First-principles data

cubic indium phosphide in F-43m, phosphorus antisite on the indium site neighboring a sulfur atom occupying a phosphorus lattice site, charge +1, atom: P with 3 P at 2.25 Å, part of the defect; r²SCAN ΔSCF (remark: such values missed their lab check, which had only other elements; one k-point can split like atoms by about 0.3 eV); EB(P 2p) − EB(P 2p, perfect crystal) 1.90 eV; P 2p BE shift due to initial-state effects, relative to the perfect lattice 1.60 eV; ΔEB(P 2p) due to final-state effects (vs. the pristine host) 0.30 eV
zinc-blende CdTe in F-43m, Ag on Cd's site next to P on Te's site, charge +2, atom: P with 1 Ag at 2.33 Å and 2 Te at 2.58 Å, part of the defect; r²SCAN ΔSCF (remark: such values missed their lab check, which had only other elements); P 2p BE shift referenced to the phosphorus-on-tellurium defect with charge -1 2.24 eV; initial-state term of ΔEB(P 2p) (reference: P on the Te site, defect charge -1) 2.12 eV; final-state component of the P 2p CLS (vs. P_Te with q = -1) 0.12 eV